Crystal, Symmetry, System, Method, Remark, net magnetic moment μ [μ_B/atom], measured
Fe6Pt4NiPd, I4/mmm, -, HSE06 hybrid DFT, -, 1.87, -
Sc2MnNi2Sn, P-3m1, -, r2SCAN+rVV10, -, 0.75, -
MnGa, P213, at 10 GPa, r2SCAN meta-GGA, -, 1.51, -
Li-Ni-Al compound LiNiAl2, "Fm-3m, cubic", in the unit cell of LiPtAl2, r2SCAN+rVV10, -, 0.00, -
scandium hafnium vanadium oxide (Sc2HfVO), "P4/mmm, tetragonal", -, r2SCAN+SOC, not the ground state, 0.37, -
Mn-Co-Ga compound MnCo3Ga4, "P4/mmm, tetragonal", -, HISS, -, 1.09, -
Cr-Cu compound CrCu5, "Cmmm, orthorhombic", -, DFT (PBEsol), not the ground state, 0.61, -
TiAg, Pmma, -1.2% biaxial strain in the (010) plane, r2SCAN meta-GGA, -, 0.65, -
Ruddlesden-Popper Sr3Fe2O6, -, -, r2SCAN meta-GGA, not the ground state, 0.86, -
Fe-Ir-Rh compound FeIr2Rh, "I-4m2, tetragonal", P = 4 GPa, mBEEF, -, 0.86, -
Ti-Rh compound Ti3Rh, "Fm-3m, cubic", -, r2SCAN-L, "not the ground state; doubtful: the cells may be in different spin or electronic states, so their differences needn't come from the stated change", 0.71, -
Pb2Fe2OS2F2, I4/mmm, at 6 GPa, AM05, -, 0.82, -
chromium diselenide, "R-3m, rhombohedral", -, HISS, -, 0.81, -
Fe-Pt-Cd compound FePt2Cd, "P4/mmm, tetragonal", -, SOGGA, -, 0.87, -
CoPd5, P-62m, -, r2SCAN meta-GGA, "doubtful: the run may have ended in a false, metastable or unconverged electronic or spin state", 0.65, -
gadolinium silver silicide (GdAg2Si2), "I4/mmm, tetragonal", -, r2SCAN meta-GGA, -, 0.00, -
MnFe2Si, Fm-3m, -, DFT (PBEsol), -, 0.75, saturation moment per atom 0.44 μB (L2_1)
lead nickel fluoride (Pb2NiF6), "P-3, trigonal", -, DFT-LDA, -, 0.22, -
Ti-Pt-Al compound TiPtAl2, "Fm-3m, cubic", -, HSE06 hybrid DFT, -, 0.56, -
barium strontium iron nitride (BaSrFe2N6), "Fm-3m, cubic", -, DFT (PBEsol), -, 0.59, -
CrRh4CuGa2, P4/mmm, at 5 GPa, r2SCAN meta-GGA, -, 0.00, -
titanium molybdenum tin sulfide (TiMo2SnS8), "P2/m, monoclinic", -, r2SCAN+D3(BJ), -, 0.27, -
Eu2NiPdZn2Al4, "Amm2, orthorhombic", -, DFT (PBEsol), -, 1.37, -
vanadium lead oxide (VPbO2), "R-3m, rhombohedral", uniaxial strain ε = -2% along [11-20], optB88-vdW, -, 0.45, -
TaNi, P4/mmm, on the lattice of TaPt, DFT (PBEsol), -, 0.00, -
Mn-Pd compound Mn7Pd, "Im-3m, cubic", -, r2SCAN+SOC, -, 3.51, -
Mn-Ir compound MnIr2, "Cmmm, orthorhombic", -, BEEF-vdW, -, 0.84, -
CoRh2Au, I-4m2, -, PBEsol+SOC, -, 0.79, -
zirconium niobium rhenium sulfide (ZrNb2ReS8), "P3m1, trigonal", +0.8% equibiaxial strain in (0001), vdW-DF, "doubtful: a missing or small moment may come from starting with too little spin, or none", 0.00, -
tungsten vanadium carbide (WV4C5), "P-6m2, hexagonal", in the unit cell of WMo4C5, DFT-LDA, -, 0.00, -
triiron tetraselenide, "Fd-3m, cubic", -, PBEsol+SOC, not the ground state, 0.53, "Fe3Se4 (ordered NiAs type, C2/m): saturation moment per atom 0.0986 μB"
Ge2MnTe4, C2/m, -, MGGAC, -, 0.54, -